The point defect Al_N in wurtzite AlN (space group P63mc, no. 186) (lowest-energy structure taken separately for each charge) was studied in hybrid DFT (HSE06) (remark: it may have changed its form; not checked against measurements), where its formation energy at +2% (001) biaxial strain relative to the unstrained crystal, q = 0 equals -814 meV.

Within hybrid DFT (HSE06), F_O-Mg_Al in alpha-Al2O3 (space group R-3c, no. 167) (lowest-energy structure taken separately for each charge) (remark: the pair may not be bound; a charge isn't stable at this strain; not checked against measurements) is found to have a formation enthalpy change of the defect in charge state -2 with +2% equibiaxial strain in the (001) plane, Fermi energy at the valence-band edge of -1102 meV.